short-circuited TiN(111)/Hf0.5Zr0.5O2(001)/TiN(111) capacitor with a polar Pca2_1 film and Ti-terminated electrodes, 8 cation planes thick, ordered alloy, rock-salt TiN strained to fit the film, abrupt single-domain model, polarization counted from cubic fluorite, with V in place of all the outermost cations and 1/2 O added for each outermost cation at its top interface, polarized away from the top interface, planes counted from the interface that the polarization points away from by r2SCAN+rVV10 (remark: not checked against measurements; some inner layers became distorted) → Fermi-level density of states of cation layer 7 0.035 per eV per cation, Fermi-level density of states of cation layer 8 0.32 per eV per cation
a shorted capacitor of tetragonal (P4mm) PbTiO3 (001) between Cu(001) electrodes, 16 cation planes thick, ending in TiO2 below and PbO above, fcc Cu strained to fit the film, abrupt single-domain model, polarized toward the top interface, planes counted from the interface that the polarization points away from by r2SCAN+rVV10 (remark: not checked against measurements; the electrode is strained by up to 8.7%) → Fermi-level density of states of cation layer 7 6.1e-06 per eV per cation, Fermi-level density of states of cation layer 8 1.9e-07 per eV per cation, Fermi-level density of states of cation layer 9 3.5e-06 per eV per cation, Fermi-level density of states of cation layer 10 2.1e-06 per eV per cation, Fermi-level density of states of cation layer 11 7.5e-05 per eV per cation, Fermi-level density of states of cation layer 12 0.00010 per eV per cation
a shorted capacitor of wurtzite AlN (0001) between MoSi2(110) electrodes, 8 cation planes thick, tetragonal MoSi2 strained to fit the film, abrupt single-domain model, polarized from bottom to top, with one N vacancy in the outermost layer at the top interface, one per 75 Å², neutral cell, planes counted from the interface that the polarization points away from by r2SCAN+rVV10 (remark: not checked against measurements; an electrode reconstructed) → Fermi-level density of states of cation layer 7 0.013 per eV per cation, Fermi-level density of states of cation layer 8 0.023 per eV per cation
wurtzite Al0.67Sc0.33N(0001) thin-film capacitor with its top and bottom W(110) electrodes shorted together, 10 cation planes thick, ordered alloy with zigzag chains of the rarer cation, bcc W strained to fit the film, abrupt single-domain model, planes counted from the interface that the polarization points away from by r2SCAN+rVV10 (remark: not checked against measurements) → Fermi-level density of states of cation layer 7 0.00022 per eV per cation, Fermi-level density of states of cation layer 8 0.0011 per eV per cation, Fermi-level density of states of cation layer 9 0.0089 per eV per cation, Fermi-level density of states of cation layer 10 0.042 per eV per cation
a shorted capacitor of polar (Pca21) Hf0.5Zr0.5O2 (001) between O-ended IrO2(100) electrodes, 8 cation planes thick, ordered alloy, rutile IrO2 strained to fit the film, abrupt single-domain model, polarization counted from cubic fluorite, with 1/2 N added for each outermost cation at its top interface, polarized toward the top interface, planes counted from the interface that the polarization points away from by r2SCAN+rVV10 (remark: not checked against measurements) → Fermi-level density of states of cation layer 7 0.0034 per eV per cation, Fermi-level density of states of cation layer 8 0.049 per eV per cation
short-circuited capacitor of tetragonal P4mm PbTiO3 (001) between a SrO-terminated SrRuO3(001) bottom electrode and a SrO-terminated SrMoO3(001) top electrode, 17 cation planes thick, ending in TiO2, cubic perovskite SrRuO3 and cubic perovskite SrMoO3 strained to fit the film, abrupt single-domain model, polarized away from the top interface, reached by spontaneous reversal from the opposite polarity, planes counted from the interface that the polarization points away from by r2SCAN+rVV10 (remark: not checked against measurements) → Fermi-level density of states of cation layer 7 1.9e-06 per eV per cation, Fermi-level density of states of cation layer 8 1.3e-05 per eV per cation, Fermi-level density of states of cation layer 9 7.7e-05 per eV per cation, Fermi-level density of states of cation layer 10 0.00011 per eV per cation, Fermi-level density of states of cation layer 11 0.0055 per eV per cation, Fermi-level density of states of cation layer 12 0.00084 per eV per cation
short-circuited TiN(111)/wz-AlN(0001)/TiN(111) heterostructure with each electrode terminated by its Ti plane, 8 cation planes thick, rock-salt TiN strained to fit the film, abrupt single-domain model, with 1/3 N added for each outermost cation at its top interface, polarized toward the top interface, planes counted from the interface that the polarization points away from by r2SCAN+rVV10 (remark: not checked against measurements) → Fermi-level density of states of cation layer 7 0.0011 per eV per cation, Fermi-level density of states of cation layer 8 0.011 per eV per cation